CsLi2Sb in Pmmn | PET-OMat-S (machine-learned potential) | average volume per atom: 32.2 A^3/atom
Al2AsPSe8 in C2 | r2SCAN+D3(BJ) (remark: doubtful: it relaxed to a cell whose proportions differ from the given one's by over 8%; without LO-TO splitting) | highest-frequency Γ mode without LO–TO splitting: 441 cm-1